Relaxed structures from a DFT study of Ag at the Σ5 (001) twist grain boundary in fcc Ir

They can include metastable forms and reference structures, such as a clean host or a free molecule. Learned potentials proposed many of the starting structures, and made any amorphous part.

A bicrystal and its third vector (AgIr139), relaxed in r2SCAN:
140
Lattice="6.0794 6.0794 0.0007 -6.0794 6.0794 -0.0013 -1.2183 -2.4342 27.457" pbc="T T T"
Ir 0.001 0.001 0.861
Ir 0.001 6.08 0.86
Ir -1.229 2.446 1.17
Ir 1.233 3.634 1.173
Ir -2.443 4.849 1.171
Ir 3.636 4.849 1.171
Ir -3.633 7.31 1.169
Ir 2.446 7.31 1.17
Ir -1.229 8.525 1.17
Ir 1.232 9.714 1.171
Ir 0.605 1.812 3.002
Ir -3.038 3.04 3.036
Ir 3.042 3.04 3.037
Ir -0.605 4.27 3.001
Ir -4.266 5.476 3.002
Ir 1.814 5.474 3.003
Ir -1.81 6.686 3
Ir 4.269 6.683 3.002
Ir 0.608 7.89 3.002
Ir -0.602 10.349 3.001
Ir 0.002 0 4.942
Ir -1.204 2.435 4.938
Ir 1.206 3.644 4.937
Ir -2.433 4.875 4.937
Ir 3.647 4.875 4.938
Ir 0.002 6.08 4.938
Ir -3.643 7.285 4.937
Ir 2.438 7.285 4.938
Ir -1.203 8.515 4.937
Ir 1.206 9.724 4.938
Ir 0.623 1.822 6.863
Ir -3.037 3.039 6.862
Ir 3.042 3.04 6.862
Ir -0.625 4.26 6.862
Ir -4.256 5.459 6.862
Ir 1.821 5.453 6.863
Ir -1.817 6.706 6.861
Ir 4.26 6.7 6.863
Ir 0.629 7.898 6.863
Ir -0.619 10.337 6.861
Ir 0.002 -0.001 8.791
Ir -1.198 2.431 8.788
Ir 1.211 3.65 8.783
Ir -2.427 4.871 8.783
Ir 3.65 4.878 8.788
Ir 0.002 6.079 8.772
Ir -3.646 7.28 8.787
Ir 2.432 7.287 8.783
Ir -1.206 8.508 8.782
Ir 1.203 9.727 8.788
Ir -1.821 0.612 10.709
Ir 0.617 1.822 10.711
Ir -3.038 3.039 10.688
Ir 3.042 3.04 10.688
Ir -0.608 4.266 10.719
Ir -4.253 5.465 10.71
Ir 1.816 5.468 10.719
Ir -1.811 6.689 10.717
Ir 0.613 7.89 10.719
Ir -0.611 10.334 10.71
Ir 1.225 3.629 12.55
Ir 2.453 7.301 12.55
Ir -1.22 8.529 12.549
Ir -1.232 2.49 12.579
Ir -4.843 3.588 12.58
Ir 3.591 4.844 12.582
Ir -2.448 4.857 12.55
Ir -3.587 7.313 12.579
Ag 0.003 -0.002 12.884
Ir 0.004 6.077 12.868
Ir -3.035 3.038 14.599
Ir 3.044 3.037 14.599
Ir -0.609 1.832 14.929
Ir -5.463 4.241 14.928
Ir 0.602 4.268 14.9
Ir -1.8 5.481 14.898
Ir 4.251 5.465 14.927
Ir -4.242 6.689 14.925
Ir 1.809 6.674 14.897
Ir -0.594 7.884 14.9
Ir -2.434 1.223 16.735
Ir 1.235 2.433 16.736
Ir -1.221 3.65 16.74
Ir -3.642 4.849 16.735
Ir 2.428 4.853 16.743
Ir -2.424 7.299 16.742
Ir 1.231 8.502 16.744
Ir -1.224 9.72 16.732
Ir 0.006 0 16.758
Ir 0.006 6.08 16.777
Ir -1.832 -0.606 18.673
Ir -0.601 1.831 18.674
Ir -3.037 3.037 18.672
Ir 3.042 3.037 18.673
Ir -5.472 4.243 18.673
Ir 0.612 4.246 18.674
Ir -1.829 5.469 18.674
Ir -4.241 6.68 18.68
Ir 1.835 6.685 18.683
Ir -0.606 7.907 18.676
Ir 0.004 -0.009 20.605
Ir -2.421 1.222 20.598
Ir -4.866 2.423 20.601
Ir 1.211 2.42 20.598
Ir -1.215 3.651 20.594
Ir -3.645 4.862 20.597
Ir 2.436 4.86 20.601
Ir 0.005 6.07 20.61
Ir -2.424 7.303 20.6
Ir -1.214 9.732 20.59
Ir -1.817 -0.598 22.522
Ir -0.606 1.811 22.522
Ir -3.048 3.041 22.517
Ir 3.031 3.041 22.518
Ir 0.623 4.25 22.523
Ir -5.457 4.25 22.521
Ir -1.818 5.48 22.522
Ir -4.252 6.684 22.526
Ir 1.827 6.686 22.528
Ir -0.608 7.89 22.522
Ir -1.216 3.643 24.417
Ir -1.215 9.723 24.415
Ir 0.014 -0.002 24.463
Ir -2.443 1.214 24.461
Ir -4.859 2.421 24.458
Ir 1.219 2.421 24.461
Ir -3.644 4.873 24.46
Ir 2.436 4.871 24.459
Ir 0.014 6.078 24.464
Ir -2.443 7.295 24.458
Ir -1.81 -0.625 26.289
Ir -0.616 1.837 26.291
Ir 3.059 3.05 26.292
Ir -3.02 3.05 26.293
Ir -5.489 4.241 26.29
Ir 0.593 4.242 26.291
Ir -1.81 5.454 26.289
Ir -0.617 7.917 26.289
Ir -4.254 6.684 26.591
Ir 1.825 6.686 26.592

A bicrystal and its third vector (AgIr69), relaxed in r2SCAN:
70
Lattice="6.0794 0 0.0015 0 6.0794 -0.0005 -1.216 -2.4349 27.4749" pbc="T T T"
Ir 0.004 0.001 0.861
Ir 2.45 1.231 1.172
Ir 4.855 2.448 1.173
Ir 1.236 3.636 1.174
Ir 3.64 4.85 1.174
Ir 4.273 0.606 3.004
Ir 0.61 1.813 3.003
Ir 3.047 3.041 3.036
Ir 5.48 4.272 3.005
Ir 1.818 5.477 3.005
Ir 0.007 0.001 4.941
Ir 2.442 1.207 4.94
Ir 4.88 2.437 4.94
Ir 1.211 3.645 4.94
Ir 3.651 4.876 4.939
Ir 4.266 0.626 6.865
Ir 0.633 1.822 6.865
Ir 3.047 3.04 6.864
Ir 5.461 4.259 6.865
Ir 1.827 5.456 6.865
Ir 0.007 0 8.782
Ir 2.434 1.205 8.787
Ir 4.882 2.427 8.788
Ir 1.212 3.654 8.787
Ir 3.661 4.876 8.787
Ir 1.834 -0.617 10.71
Ir 4.26 0.617 10.709
Ir 0.625 1.825 10.71
Ir 3.047 3.04 10.694
Ir 5.47 4.254 10.71
Ir 2.503 1.227 12.58
Ir 4.86 2.496 12.578
Ir 1.233 3.584 12.58
Ir 3.59 4.853 12.58
Ag 0.007 0 12.89
Ir 3.048 3.039 14.609
Ir 4.255 -0.615 14.94
Ir 1.838 0.609 14.936
Ir -0.608 1.829 14.941
Ir 0.619 4.242 14.94
Ir 2.434 -1.229 16.76
Ir 0.008 0 16.775
Ir 3.653 1.22 16.761
Ir 1.233 2.426 16.761
Ir 4.86 3.645 16.758
Ir 4.253 -0.611 18.693
Ir 1.836 0.604 18.701
Ir -0.603 1.827 18.694
Ir 3.044 3.036 18.695
Ir 0.612 4.246 18.693
Ir 2.437 -1.219 20.62
Ir 0.006 -0.01 20.628
Ir 3.658 1.222 20.62
Ir 1.214 2.421 20.62
Ir 4.867 3.651 20.613
Ir 0.624 -1.83 22.542
Ir 4.264 -0.599 22.542
Ir 1.829 0.605 22.546
Ir -0.605 1.81 22.541
Ir 3.033 3.04 22.539
Ir 4.866 3.642 24.436
Ir 2.438 -1.208 24.479
Ir 0.016 -0.002 24.483
Ir 3.638 1.214 24.481
Ir 1.222 2.42 24.479
Ir 0.595 -1.838 26.311
Ir 4.273 -0.627 26.31
Ir -0.614 1.837 26.31
Ir 3.062 3.049 26.313
Ir 1.827 0.604 26.612
